We ran r²SCAN+rVV10//rev-vdW-DF2 on the reaction BH3* → BH2* + H* on Rh(111) precovered with 11.9 F per nm² (1.01 nm² cell) (remark: not checked against measurements; the slab's lower magnetic state isn't used) and found that its reaction energy with each species adsorbed separately is 0.23 eV.